Calculated properties

Ge2Si in Pm, #6, neutral O at an interstitial site, 24-atom simulation cell; HSE03; computed widest gap near the Fermi level: 0.759 eV; computed gap between filled and empty levels: 0.759 eV
anatase HfO2 in I41/amd, (100) surface, 4.0 Å film; DFT (r2SCAN); electron affinity: 2.58 eV; vs observed: HfO2 (phase not stated): electron affinity = 2.7 eV